First-principles data

formula, system, method, remark, "solute trapping energy relative to an interstitial site in bulk W, negative if trapped [eV]"
C at a Σ3(110) twist GB in bcc W, "preferred interstitial site, areal solute density 1/0.85 nm⁻²", r2SCAN meta-GGA, this method missed its lab check, -1.61